{"formula": "originally adsorbate-free (111) facet of bixbyite In2O3 after an uptake of 3.4 HCl per nm²", "case": "removal of one surface atom as InCl3(g), A = 1.78 nm² per surface cell", "xc": "HSE06//r2SCAN+rVV10", "remark": "not checked against measurements; an upper bound", "removal energy (at the easiest site found, with any ligands taken from the surface) [eV]": 2.71}